| formula | space group | method | Fermi-level density of states [per eV per atom] |
|---|---|---|---|
| ScZr₂Zn | Immm, No. 71 | r²SCAN | 0.88 |
| Y₅ScIn₄ | P4/mmm, No. 123 | r²SCAN | 0.50 |
| Y2Ga7 | P-3m1 | r²SCAN | 0.29 |
| La₅Ge₂Sb₂ | Cmce, No. 64 | r²SCAN+rVV10 | 0.74 |